First-principles data

| formula | system | theory | remark | reacting C-H distance at the transition state [Å] | reacting H-W distance at the transition state [Å] | reacting C-W distance at the transition state [Å] |
|---|---|---|---|---|---|---|
| bare tungsten(110) | reaction Ru(EtCp)2 → C14H17Ru* + H* (by C-H scission; Ru(EtCp)2 = bis(ethylcyclopentadienyl)ruthenium) at a full inhibitor layer of ethanol (bound by EtOH → C2H5O* + ½ H2; 6.7 per nm²), 1.48 nm² supercell | r2SCAN+rVV10 | an unconfirmed saddle | 1.60 | 2.11 | 2.42 |